First-principles data

Crystal; Case; Method; Shortest Si-Al distance [Å]; Shortest Si-Sc distance [Å]; Bader charge of the Si solute [e]; Expansion normal to the boundary, relative to the clean one [Å]
Si substituting for Al at the Σ11 (113)[1-10] symmetric tilt grain boundary in L12 Al3Sc; segregant areal density 0.9 nm^-2; r2SCAN; 2.79; 2.80; -1.69; -0.01